| formula | space group | theory | remark | bulk modulus B [GPa] |
|---|---|---|---|---|
| cubic MoRuSi | F-43m | MACE-MPA-0 (machine-learned potential) | - | 225 |
| orthorhombic Ga2AlSb3 | C2221 | GGA-PBEsol | - | 53 |
| orthorhombic BaSrSnTiO6 | Pmmm | SevenNet-0 (machine-learned potential) | - | 153 |
| orthorhombic W2CoNi | Pmmm | PET-OMat-S (machine-learned potential) | - | 253 |
| orthorhombic InAl2Sb3 | Imm2 | PET-OMAD-S (machine-learned potential) | - | 45 |
| rhombohedral Be3MgS3Se | R3m | GGA-PBEsol | - | 78 |
| monoclinic Y6ScAlN8 | C2/m | GGA-PBEsol | - | 178 |
| tetragonal V3PtZn8 | P4/mmm | MACE-MPA-0 (machine-learned potential) | not the ground state | 130 |
| cubic BaTaO3 | Pm-3m | GGA-PBE | - | 178 |
| CrMnB8 | P2/m | SevenNet-l3i5 (machine-learned potential) | - | 203 |
| ZrSiO | P4/nmm | PET-MAD-S 1.6 (machine-learned potential) | - | 166 |
| ilmenite zinc metastannate | - | PET-MAD-S 1.6 (machine-learned potential) | - | 170 |
| tetragonal manganese disilicide | I4/mmm | SevenNet-l3i5 (machine-learned potential) | doubtful: it relaxed to a cell whose proportions differ from the given one's by over 8% | 201 |
| rhombohedral NbAl5 | R-3c | PET-OMat-S (machine-learned potential) | - | 105 |
| orthorhombic TaTi3Si4 | Pmmm | PET-OMAD-S (machine-learned potential) | - | 141 |
| orthorhombic Ga5P2As2Sb | Imm2 | GGA-PBEsol | - | 70 |